DFT results

Crystal, Symmetry, Case, Theory, Remark, Energy of substitution [eV]
trigonal W2STe3, P3m1, "substitutional Cl on the S site (ClS), 1/4 substitution", SevenNet-l3i5 (machine-learned potential), doubtful: it includes the strain energy of another functional's geometry, 0.47
2H-Ge, -, "Sn substitutional (SnGe), 1/36 substitution", DFT (PBEsol), -, 0.22
Ta2WMoP4, Amm2, "Te substituting for P (next to 1 Mo, 4 Ta and 1 W), 1 in 12", DFT (PBE), doubtful: it includes the strain energy of another functional's geometry, 3.45
2H-MoS2, P63/mmc, "P substituting for S, under +0.75% of biaxial strain in the (0001) plane, 1 in 16", SevenNet-l3i5+D3(BJ) (machine-learned potential), -, 1.06
Zr3Ti2Si3, P63/mcm, "Nb substituting for Zr, 1 in 12", DFT (PBE), -, 0.55
trigonal Hg3Cd3S5Se, P3m1, "substitutional Ga on the Hg site (GaHg) (site 2 of 3), 1/9 substitution", SCAN, doubtful: it includes the strain energy of another functional's geometry, -0.81
rhombohedral Al2PAs, R3m, "substitutional Ge on the Al site (GeAl) (next to 3 As and 1 P), +0.5% biaxial strain in the (0001) plane (cubic {111}), 1 in 14 substituted", PBE+D3, -, 1.80
InGa4As5, Cm, "C substituting for As (site 2 of 5), 1 in 15", PET-MAD-S 1.6 (machine-learned potential), -, 2.23
orthorhombic PbCdTi2, Pmmm, "substitutional Mg on the Cd site (MgCd), 1/8 substitution", WC, doubtful: it includes the strain energy of another functional's geometry, 0.25
trigonal AlNbHfC, P-3m1, "substitutional Ti on the Hf site (TiHf), 1/8 substitution", DFT (PBEsol), -, -0.04
ZnAl2, P-3m1, "Si substituting for Al (next to 12 Al), 1 in 16", DFT-LDA, doubtful: it includes the strain energy of another functional's geometry, 0.26
tetragonal PbSiGe2, P-4m2, "substitutional B on the Si site (BSi), 1/8 substitution", DFT (PBEsol), -, 0.95
orthorhombic Ga2AlInSb4, Pmm2, "substitutional Cd on the Al site (CdAl), 1/4 substitution", WC, doubtful: it includes the strain energy of another functional's geometry, 0.70
orthorhombic HgCd7Se6Te2, Amm2, "substitutional As on the Se site (AsSe) (site 4 of 4), 1/12 substitution", PET-MAD-S 1.6 (machine-learned potential), -, 1.74
orthorhombic SnMg2Se3, Immm, "substitutional Ga on the Sn site (GaSn), 1/5 substitution", PW91, doubtful: it includes the strain energy of another functional's geometry, 0.07
SiO2, I-4, "Ge substituting for Si, 1 in 12", PET-OMat-S (machine-learned potential), -, 3.69
orthorhombic GaAlIn2P2As2, Fmm2, "substitutional Fe on the Al site (FeAl), 1/4 substitution", PET-OMat-S (machine-learned potential), -, 1.94
Al2CTe, R3m, "Ga substituting for Al (4-fold site), 1 in 32", DFT (PBEsol), -, 0.43
chalcopyrite GaCuSe2, -, "substitutional Zn on the Ga site (ZnGa), 1/8 substitution", DFT-LDA, -, 0.21
trigonal CdMgPI, P3m1, "substitutional S on the P site (SP), -1% biaxial strain in the (0001) plane (indexed on the ordered cell), 1 in 9", MACE-MPA-0 (machine-learned potential), -, -1.33
rutile-type RuO2, -, "substitutional Ir on the Ru site (IrRu), 1/8 substitution", DFT (PBE), doubtful: it includes the strain energy of another functional's geometry, 0.56
cubic Rb, Im-3m, "Cs substitutional (CsRb), 1/32 substitution", r2SCAN meta-GGA, -, 0.00
trigonal GeSi4C, P3m1, "substitutional Bi on the Ge site (BiGe), -2% biaxial strain in the (0001) plane (indexed on the ordered cell), 1 in 4", DFT (PBE), doubtful: it includes the strain energy of another functional's geometry, 2.30
tetragonal NbTi2N3, I4/mmm, "substitutional W on the Nb site (WNb), 1/5 substitution", r2SCAN meta-GGA, -, 2.32